{"formula": "a-Ga0.28In0.05As0.22Se0.45", "xc": "r2SCAN+rVV10", "remark": "a learned potential made the glass", "density [g/cm³]": 4.886, "Young's modulus of elasticity [GPa]": 36.3, "mean coordination number (MCN)": 3.21, "average bond distance [Å]": 2.486, "formation energy relative to the pure elements [eV/atom]": -0.417}
{"formula": "amorphous Zr56B25Ir14Si5", "xc": "DFT (r2SCAN)", "remark": "a learned potential made the glass", "density [g/cm³]": 7.916, "formation energy relative to the pure elements [eV/atom]": -0.488}
{"formula": "a-Ge0.14Te0.5Se0.36", "xc": "r2SCAN+rVV10", "remark": "a learned potential made the glass", "density [g/cm³]": 5.049, "Young's modulus of elasticity [GPa]": 17.4, "mean coordination number (MCN)": 2.38, "average bond distance [Å]": 2.587, "formation energy relative to the pure elements [eV/atom]": -0.00772}
{"formula": "amorphous 59SiO2·10.2Al2O3·10.2B2O3·20.5MgO", "xc": "r2SCAN+rVV10", "remark": "a learned potential made the glass", "density [g/cm³]": 2.499, "Young's modulus of elasticity [GPa]": 75.9, "mean cation coordination number": 4.03, "average bond distance [Å]": 1.708, "formation energy relative to the pure elements [eV/atom]": -2.93}
{"formula": "a-Ge-Se (50 at.% Se, balance Ge)", "xc": "r2SCAN+rVV10", "remark": "a learned potential made the glass", "density [g/cm³]": 4.778, "Young's modulus of elasticity [GPa]": 30.4, "mean coordination number (MCN)": 3.01, "average bond distance [Å]": 2.483, "formation energy relative to the pure elements [eV/atom]": -0.117}
{"formula": "amorphous silicon zirconium yttrium oxynitride (Zr/(Si+Zr+Y) = 0.17, Y/(Si+Zr+Y) = 0.16, N/(N+O) = 0.33)", "xc": "r2SCAN+rVV10", "remark": "a learned potential made the glass", "density [g/cm³]": 3.584, "Young's modulus of elasticity [GPa]": 115, "mean cation coordination number": 4.67, "average bond distance [Å]": 1.918, "formation energy relative to the pure elements [eV/atom]": -2.53}
{"formula": "Zr0.5Al0.19Si0.31 amorphous alloy", "xc": "DFT (r2SCAN)", "remark": "a learned potential made the glass", "density [g/cm³]": 5.213, "mean coordination number (MCN)": 11.6, "average bond distance [Å]": 2.971, "formation energy relative to the pure elements [eV/atom]": -0.551}
{"formula": "a-Ge0.5Te0.45S0.05", "xc": "r2SCAN+rVV10", "remark": "a learned potential made the glass", "density [g/cm³]": 5.341, "Young's modulus of elasticity [GPa]": 30.7, "mean coordination number (MCN)": 2.96, "average bond distance [Å]": 2.665, "formation energy relative to the pure elements [eV/atom]": 0.0486}
{"formula": "Co0.47Fe0.3P0.23 amorphous alloy", "xc": "DFT (r2SCAN)", "remark": "a learned potential made the glass", "density [g/cm³]": 7.622, "mean coordination number (MCN)": 12.0, "average bond distance [Å]": 2.510, "formation energy relative to the pure elements [eV/atom]": -0.163}
{"formula": "a-Si0.73Ba0.15La0.12O1.79", "xc": "r2SCAN+rVV10", "remark": "a learned potential made the glass", "density [g/cm³]": 3.469, "Young's modulus of elasticity [GPa]": 61.6, "mean cation coordination number": 4.83, "average bond distance [Å]": 2.042, "formation energy relative to the pure elements [eV/atom]": -3.14}
{"formula": "a-Ge0.09Te0.82Se0.09", "xc": "r2SCAN+rVV10", "remark": "a learned potential made the glass", "density [g/cm³]": 5.465, "Young's modulus of elasticity [GPa]": 18.0, "mean coordination number (MCN)": 2.34, "average bond distance [Å]": 2.736, "formation energy relative to the pure elements [eV/atom]": 0.0769}
{"formula": "a-Zn0.51Ge0.3Si0.19O1.49", "xc": "r2SCAN+rVV10", "remark": "a learned potential made the glass", "density [g/cm³]": 4.409, "Young's modulus of elasticity [GPa]": 75.3, "mean cation coordination number": 4.22, "average bond distance [Å]": 1.862, "formation energy relative to the pure elements [eV/atom]": -1.96}
{"formula": "Fe0.62Hf0.16B0.22 amorphous alloy", "xc": "DFT (r2SCAN)", "remark": "a learned potential made the glass", "density [g/cm³]": 9.207, "mean coordination number (MCN)": 11.9, "average bond distance [Å]": 2.550, "formation energy relative to the pure elements [eV/atom]": -0.0619}
{"formula": "amorphous W61Ir34Zr5", "xc": "DFT (r2SCAN)", "remark": "a learned potential made the glass", "density [g/cm³]": 18.74, "mean coordination number (MCN)": 12.4, "average bond distance [Å]": 2.843, "formation energy relative to the pure elements [eV/atom]": 0.0634}
{"formula": "amorphous 22In2O3·43.9ZnO·34.1GeO2", "xc": "r2SCAN+rVV10", "remark": "a learned potential made the glass", "density [g/cm³]": 5.785, "Young's modulus of elasticity [GPa]": 91.8, "mean cation coordination number": 4.82, "average bond distance [Å]": 2.009, "formation energy relative to the pure elements [eV/atom]": -1.72}
{"formula": "amorphous B68Y32 oxide", "xc": "r2SCAN+rVV10", "remark": "a learned potential made the glass", "density [g/cm³]": 3.434, "Young's modulus of elasticity [GPa]": 82.3, "mean cation coordination number": 4.45, "average bond distance [Å]": 1.880, "formation energy relative to the pure elements [eV/atom]": -3.02}